At the HSE06-D3(BJ)//r2SCAN+rVV10 level, the ligand transfer O* + SF4 → O-SF3* + F*, which hands F to a top Cu atom (originally bonded to 1 O) on Cu₂O (111) surface, no adsorbates (1.24 nm^2 surface supercell) (remark: not checked against measurements; a barrierless path may exist; much of the barrier may be the way back from a partly reacted state) shows a ΔE‡ relative to the adsorbed state of 0.86 eV and an ETS relative to the separated reactants of -0.08 eV.
According to DFT-HSE06, Heusler ScPt₂Sn (geometry optimized at the r²SCAN level) (remark: the lattice has imaginary phonons at 295 K in one or more functionals) has a specific Sharvin conductance, (001) plane of 0.647 ×10¹⁵ S/m², a specific Sharvin conductance, (110) plane of 0.683 ×10¹⁵ S/m² and a specific Sharvin conductance, (111) plane of 0.698 ×10¹⁵ S/m².
At the ωB97M-V level, the gas-phase reaction SbI3 + NH3 → SbI2(NH2) + HI (remark: not checked against measurements; the saddle lies below the separated products; the barrier from the reactants' complex may be much higher) shows a one-step enthalpic barrier at 298 K, measured from the isolated reactants of 71.1 kJ mol⁻¹, a Gibbs free energy of activation at 298 K and 1 bar (one step, relative to separated reactants) of 112 kJ mol⁻¹, a Gibbs free energy of activation at 500 K and 1 bar (one step, relative to separated reactants) of 141 kJ mol⁻¹, a Gibbs free energy of activation at 700 K and 1 bar (one step, relative to separated reactants) of 169 kJ mol⁻¹ and an activation entropy at 298 K and 1 bar for a single step, relative to separated reactants of -137 J/(mol K).
According to DFT (LDA), oxygen-deficient Ga-doped rutile TiO₂ (2 Ti-site Ga and 1 O vacancy in 24 f.u.) (lowest arrangement found, stress-free, space group Amm2, the ideal rutile cell's axes a ≤ b) (remark: the same calculation in PBEsol on the r2SCAN+rVV10 structure missed its lab check) has an ε∞,aa of 6.91, a high-frequency dielectric constant along b of 6.91 and an optical-frequency dielectric constant for E ∥ c of 8.24.
At the LAK level, an nitrogen vacancy in an O-excess (5.2 nm⁻²) stack of amorphous Al₂O₃ between TiN(001) electrodes (at a depth of 4.3 Å into the electrode from interface 1, bonded to 6 Ti, 8.6×10¹³ cm⁻²) (remark: one site in one model; only its sign was checked against measurements) shows a ΔSBH for electrons (positive = increase in effective work function) of -0.02 eV.
At the rev-vdW-DF2//r2SCAN+rVV10 level, Si(100)-(2×1), with one H on each dimer atom, after adsorbing 2.5 HF per nm² (1.18 nm² cell) (remark: a rebuilt layer, which a real surface needn't reach; r2SCAN+rVV10 missed its lab check on level shifts) shows a modification-induced vacuum level shift, measured against the potential deep inside the slab of 0.31 eV.
According to DFT-r2SCAN, an O atom (bonded to 1 In, 1 Ga and 1 Zn; 3.40 Å from the defect) at an O vacancy (charge +2; the missing O was bonded to 2 Ga and 1 Zn; nearest metals Zn at 2.6 Å, Ga at 3.0 Å, Zn at 3.1 Å, Ga at 3.1 Å and In at 3.1 Å) in non-crystalline In–Ga–Zn oxide with [In]:[Ga]:[Zn] = 1:1:4 (remark: such values missed their lab check; a learned potential made the glass; includes a lasting rearrangement of the glass) has a ¹⁷O quadrupolar coupling constant C_Q of 5.02 MHz and a η (EFG) of 0.17.
At the transition-state theory on r2SCAN+rVV10 level, a single Ru adatom on Ta(110) with Cu in a quarter of its top layer (remark: not checked against measurements; the added element's arrangement is assumed; the prefactor is assumed, and may be tenfold off) shows a rate constant kex(25 °C) per path for exchange with a surface atom of 320 s⁻¹, a rate constant kex(100 °C) per path for exchange with a surface atom of 33000 s⁻¹, a rate constant kex(250 °C) per path for exchange with a surface atom of 6.4e+06 s⁻¹ and a rate constant kex(400 °C) per path for exchange with a surface atom of 1.2e+08 s⁻¹.
According to DFT-r2SCAN, an In atom (bonded to 4 O; to 5 O without the defect; 3.70 Å from the defect) at an O vacancy (charge 0; the missing O was bonded to 4 In; nearest metals In at 1.8 Å, In at 2.0 Å, In at 2.6 Å, In at 3.0 Å and In at 3.7 Å) in In₂O₃ with an amorphous structure (remark: such values missed their lab check, which had only other elements; a learned potential made the glass; it may ionize in a larger cell) has a ¹¹⁵In nuclear quadrupole coupling constant (C_Q) of 209 MHz and a η (EFG) of 0.74.
At the r2SCAN+rVV10 level, a 0°-aligned MoS₂/MoS₂ bilayer (bottom layer AbA, top layer BcB) (vertical pressure Pz = 0.5 GPa, site labels in bottom-up order, uppercase anions) (remark: not checked against measurements) shows a van der Waals gap (distance between facing atomic planes) of 3.049 angstrom, a potential step (top vacuum minus bottom vacuum) of -62.2 mV, a frequency of the shearing vibration between rigid layers of 22.9 cm^-1, an interlayer breathing mode frequency in the rigid-layer approximation of 39.5 cm^-1, an EVB(K) − E_(VB−1)(K) of 67 meV and a site-averaged interlayer electrostatic potential difference φ_upper − φ_lower of -60.3 mV.
According to a collision-limit estimate on CCSD(T)//PBE0-D3(BJ), the gas-phase reaction YCp2(NMe2) → YCp2 + NMe2 (remark: not checked against measurements; the program warned about an electronic state) has an upper limit of log10 k∞ (k∞ in s⁻¹) at 200 °C of -19.7, an upper limit of log10 k∞ (k∞ in s⁻¹) at 300 °C of -12.7 and an upper limit of log10 k∞ (k∞ in s⁻¹) at 400 °C of -7.8.
At the r2SCAN+rVV10//rev-vdW-DF2 level, CH₃CH₂C(a) → CH₃CHC(a) + H(a) on the Si-terminated (101̄2) face of TaSi₂ (remark: the same calculation in rev-vdW-DF2 missed its lab check) shows an activation barrier relative to the adsorbed reactant of 0.81 eV.
At the HSE06 on r2SCAN geometries level, a Ga atom (neighbours O at 1.82, 1.82 and 1.82 Å; H at 1.66 Å; nearest metal Zn at 3.10 Å; 1.66 Å from the defect) at an O vacancy holding two H (charge 0; as two H on metals; the missing O was bonded to 2 In and 1 Ga; nearest metals Ga at 1.8 Å, In at 2.1 Å, Zn at 3.0 Å, In at 3.2 Å and Zn at 3.4 Å) in non-crystalline In–Ga–Zn oxide with [In]:[Ga]:[Zn] = 5:1:6 (remark: such values missed their lab check; a learned potential made the glass; includes a lasting rearrangement of the glass; the sign means little, as η is near 1) shows a C_Q (e²qQ/h) of ⁷¹Ga of 14.8 MHz and a η (EFG) of 0.93.
According to PBEsol ΔSCF on r2SCAN+rVV10 geometries, a C atom (in C2F3O2; bonded to 3 F and C) of the adsorbed product of the step OH* + CF3COOH → O2CCF3* + H2O on hydroxylated anatase TiO₂(001) surface (4.7 terminal OH/nm²) (θ = 0.78 nm⁻²) (remark: not checked against measurements; the real surface's full reconstruction is left out; the product may have lower forms) has a C 1s XPS chemical shift referenced to the C atom bonded to C and 3 F in the free CF₃COOH molecule of -1.56 eV.
At the transition-state theory on optB88-vdW//r2SCAN+rVV10 level, the reaction SiH(NMe2)3 → Si(NMe2)3* + H* (SiH(NMe2)3 = tris(dimethylamino)silane) at a full inhibitor layer of (dimethylamino)trimethylsilane (bound by SiMe3(NMe2) → SiC5H14N* + ½ H2; 2.0 per nm²), less one molecule per cell, on bare W(110) (1.48 nm² cell, gas at 10 Pa) (remark: not checked against measurements; from a constrained structure, not a true saddle; with estimated vibrations) shows a lg(r_net / s⁻¹) per site, competing pathways excluded, T = 150 °C of 4.3, a lg(r_net / s⁻¹) per site, competing pathways excluded, T = 250 °C of 4.3 and a lg(r_net / s⁻¹) per site, competing pathways excluded, T = 350 °C of 4.2.
According to LC-ωPBE-D3(BJ)/SMD//B3LYP-D4, the hydrolysis of the Ge-Ge bond in Ge(GeH₃)F₂-GeH₃ (a cluster model of germanium) in aqueous solution (extra explicit H2O: 3, medium: pure water, mechanism: direct with no adduct) (remark: this method missed its lab check; ωB97M-V's barriers for Ge and SiGe are far above those from measured etch rates) has an effective activation Gibbs energy at 25 °C (maximum rise above the lowest preceding minimum, reactants included) of 158.7 kJ mol⁻¹ and a log₁₀(k_TST/s⁻¹) per bond (pure H₂O, 25 °C) of -15.0.
At the CCSD(T)//PBE0-D3(BJ) level, the gas-phase reaction BH2(iPr) → BH3 + propene (remark: not checked against measurements) shows a reaction enthalpy ΔHr at T = 298 K of 119.6 kJ mol⁻¹.
According to optB88-vdW//rev-vdW-DF2, cyclo[CCH2CH2CHCHCH2CH2CH] adsorbed on Ir(111) precovered with 3.9 O per nm² (1.03 nm² cell) (remark: the same calculation in rev-vdW-DF2 missed its lab check on clean surfaces) has a formation energy with CH₄(g) and H₂(g) as reference states of 6.60 eV and a change in adsorbate binding energy from the clean surface (positive = weakened, negative = strengthened) of 0.31 eV.
At the DFT-HSE06 level, a Si atom (bonded to 3 O at 1.60 to 1.65 Å and 1 Si at 2.58 Å; 1.4 Å from the defect's centre; 3.3 Å into the amorphous SiO2 from the interface) at an O vacancy (charge 0; 3.1 Å into the amorphous SiO2 from the interface) in a stack of a-HfO₂ on a-SiO₂ (remark: one small model of the interface) shows a ground-state intrinsic atomic orbital charge q_IAO of Si of 1.47 e.
According to RPBE + harmonic transition-state theory on rescaled r2SCAN geometries and vibrations, diffusion of interstitial O in Ta₂N (ditantalum nitride) (P3̄1m) (along the fastest axis, parallel to the (001) plane, H₂O and H₂ partial pressures of 1 bar each, dilute-solution approximation, compound formation neglected) (remark: not checked against measurements) has a log10 permeability in atoms/(m·s) at 100 °C of -10.8, a log10 permeability in atoms/(m·s) at 400 °C of 2.8 and a log10 permeability in atoms/(m·s) at 800 °C of 9.3.
According to DFT-HSE06, the Al_{Ga}–V_{O} complex in InGaZnO₄ (IGZO) (P2/m) (ordered-cation cell, O site, neighbours 2 Ga + 2 Zn, d_avg = 1.99 Å, M = 1 μB (q = +1), M = 0 μB (q = 0), metastable at q = +1) (remark: one charge is never the lowest (negative U); the pair isn't bound at some charges; such energies were too low in their lab check) has a vertical photoionization energy for electron emission from charge state 0 of 2.12 eV and a classical (Franck-Condon) emission energy for radiative hole capture at charge 0 of 0.90 eV.
At the DFT-PBEsol level, SrPtSn (Pnma) (r2SCAN structure, axes b < a < c) shows a product of bulk resistivity and electron mean free path for current along a, with constant mean free path of 30.5 ×10⁻¹⁶ Ω m², a b-axis ρ₀λ figure of merit in the constant-mean-free-path approximation of 19.8 ×10⁻¹⁶ Ω m², a c-axis ρ₀λ figure of merit in the constant-mean-free-path approximation of 22.4 ×10⁻¹⁶ Ω m² and a constant-mean-free-path ρλ (harmonic mean over the three principal axes) of 23.4 ×10⁻¹⁶ Ω m².
According to CCSD(T)//ωB97X-D3(BJ), the gas-phase dissociative ionization e⁻ + RhOBr2 → RhBr2⁺ + O + 2 e⁻ (remark: not checked against measurements; some of this molecule's thresholds have a large triples correction; a ground state's spin is unsure) has a 0 K thermochemical threshold energy of 13.29 eV.
According to PBE0-D3(BJ), the gas-phase reaction Se(SH)2 → Se(SH) + SH (remark: not checked against measurements) has a bond-breaking enthalpy at 298 K of 218.1 kJ mol⁻¹ and a ΔS of reaction at T = 298 K and p = 1 bar of 149 J/(mol K).